Simulation summary

- Al5 Au2 Cu3 in #12: PW91 DOS within ~0.4 eV of E_F 0.233 states/eV per atom
- hcp Cd: PBE DOS within ~0.4 eV of E_F 0.237 states/eV per atom
- Ag1 Cu2 Sn1 in #25, Zn_Sn center (site 2 of 2), 25% Zn doping: WC DOS within ~0.4 eV of E_F 0.277 states/eV per atom
- Al5 Cu3 in #6, Ag_Cu center (next to 9 Al and 3 Cu), 16.7% Ag doping: PBEsol DOS within ~0.4 eV of E_F 0.330 states/eV per atom
- As4 Be3 La1 Y1 in #187: PBEsol DOS within ~0.4 eV of E_F 0.214 states/eV per atom, G_VRH 31.00 GPa, Young's modulus (Voigt–Reuss–Hill average) 80.20 GPa, elastic stiffness coefficient c11 126.1 GPa, elastic stiffness coefficient c12 55.02 GPa, elastic stiffness coefficient c13 30.89 GPa
- C1 Nb1 Ta1 in #156, vanadium atom occupying a Nb lattice site, 16.7% V doping: LAK DOS within ~0.4 eV of E_F 0.293 states/eV per atom
- Hf3 O8 V1 in #12: PBEsol (remark: doubtful) DOS within ~0.4 eV of E_F 0.280 states/eV per atom, spin polarization around the Fermi energy 99.29 %
- ordered Hf0.75Zr0.25N in #47, C_N center (site 1 of 3), 6.25% C doping: PBEsol DOS within ~0.4 eV of E_F 0.288 states/eV per atom
- Hf1 Sc1 Si1 in #194: PBE DOS within ~0.4 eV of E_F 0.864 states/eV per atom
- Ge1 Si1 Sn1 in #156, V_Ge⁰ center (next to 1 Ge and 3 Sn), periodic cell with 24 atoms: LDA DOS within ~0.4 eV of E_F 0.226 states/eV per atom
- Pb4C3Ge in P-4m2, neutral C vacancy (site 1 of 2), 32-atom cell: rev-vdW-DF2 DOS within ~0.4 eV of E_F 0.250 states/eV per atom
- ordered VMo0.5W0.5O4 in #1: r2SCAN DOS within ~0.4 eV of E_F 0.233 states/eV per atom, spin polarization around the Fermi energy 77.19 %, highest spin magnetic moment among all atomic sites 1.800 Bohr magnetons